At the HSE level, an N atom (bonded to 1 H at 1.01 Å, 1 Al at 1.90 Å and 2 Ga at 1.95 Å; bonded to the added H; 1.5 Å into the Al0.25Ga0.75N from the interface at the metal face (0001) of Al0.25Ga0.75N) at interstitial H (charge +1; 1.4 Å into the Al0.25Ga0.75N from the interface at the metal face (0001) of Al0.25Ga0.75N) in a stack of Si3N4 on polar Al0.25Ga0.75N surfaces (remark: one small model of the interface) shows a net charge on N from ground-state IAO population analysis of -0.86 e.
At the HSE level, an added N atom (bonded to 2 In at 2.04 to 2.08 Å and 2 Hf at 2.06 to 2.18 Å; 0.1 Å into the amorphous In2O3 from the interface) at an O vacancy with 2 N in place of 2 O beside it (charge +6; 0.7 Å into the amorphous In2O3 from the interface) in a stack of amorphous HfO2 on amorphous In2O3 (remark: one small model of the interface; includes a wider rearrangement of the stack; an unsure alignment; atoms move off their sites; the defect has rebonded away from its first site) shows a net charge on N from ground-state IAO population analysis of -0.91 e.